Calculated properties

We ran r2SCAN+U and HSE06 on monoclinic CeTaO4 (P21/c) and found that its highest polar longitudinal frequency is 844 cm-1. When chalcopyrite ZnSnN2 (I-42d) is calculated with r2SCAN, the highest polar longitudinal frequency is 686 cm-1.